Within r2SCAN, the (11-20) surface of Y2SbTe [R-3m] (6.5 Å film) is found to have a mean distance to the nearest neighbour of 3.023 Å, a distance between the film's outermost nuclei of 4.737 Å and a shortest distance between two atoms of 2.945 Å.
A slab cut parallel to the (001) plane of TaNb2 (thickness ~10 Å, Hf replacing the outermost Nb atoms) was studied in PBEsol, where its mean distance to the nearest neighbour equals 2.834 Å, its height between the outermost atoms equals 8.269 Å and its distance from a replaced site to the nearest atom of the rest of the film equals 2.860 Å.
Within r2SCAN, a (100)-oriented surface of Si2C [I-4m2, tetragonal] (6.5 Å thick) is found to have a mean distance to the nearest neighbour of 1.922 Å, a distance between the film's outermost nuclei of 5.572 Å and a shortest distance between two atoms of 1.821 Å.
Within PBEsol, a slab cut parallel to the (001) plane of IrPt (thickness ~8 Å, Co replacing the outermost Ir atoms) is found to have a mean distance to the nearest neighbour of 2.598 Å, a height between the outermost atoms of 5.631 Å and a distance from a replaced site to the nearest atom of the rest of the film of 2.571 Å.
Within r2SCAN, the (001) surface of AuBiAs [P213] (13.1 Å film) is found to have a mean distance to the nearest neighbour of 2.643 Å, a distance between the film's outermost nuclei of 11.46 Å and a shortest distance between two atoms of 2.534 Å.
A (010)-oriented surface of LiSnBr3 [P21/m, monoclinic] (4.3 Å thick) was studied in r2SCAN, where its mean distance to the nearest neighbour equals 2.563 Å, its distance between the film's outermost nuclei equals 1.903 Å and its shortest distance between two atoms equals 2.501 Å.
Within r2SCAN, a (010)-oriented surface of Ag2Pd3Sn [C2/m, monoclinic] (8.3 Å thick) is found to have a mean distance to the nearest neighbour of 2.740 Å, a distance between the film's outermost nuclei of 6.516 Å and a shortest distance between two atoms of 2.672 Å.
Within PBEsol, the (11-20) surface of FeCo4Ni3 [R3m] (3.7 Å film) is found to have a mean distance to the nearest neighbour of 2.313 Å, a distance between the film's outermost nuclei of 2.350 Å and a shortest distance between two atoms of 2.219 Å.
Within HSE06, the (010) surface of PbCdOCl2 [P21/c] (6.0 Å film) is found to have a mean distance to the nearest neighbour of 2.323 Å, a distance between the film's outermost nuclei of 5.826 Å and a shortest distance between two atoms of 2.194 Å.
A (10-10)-oriented surface of TaTi2C3 [P-3m1, trigonal] (10.7 Å thick) was studied in r2SCAN, where its mean distance to the nearest neighbour equals 2.080 Å, its distance between the film's outermost nuclei equals 9.524 Å and its shortest distance between two atoms equals 2.000 Å.
A slab cut parallel to the (110) plane of VNi (≈9-Å-thick layer, film plane {100} in the underlying cubic frame, outermost Ni exchanged for Pt) was studied in PBEsol, where its mean distance to the nearest neighbour equals 2.517 Å, its height between the outermost atoms equals 7.289 Å and its distance from a replaced site to the nearest atom of the rest of the film equals 2.550 Å.
Within r2SCAN, the (110) surface of Ba2ZnIn [Fm-3m] (5.8 Å film) is found to have a mean distance to the nearest neighbour of 3.380 Å, a distance between the film's outermost nuclei of 3.311 Å and a shortest distance between two atoms of 3.327 Å.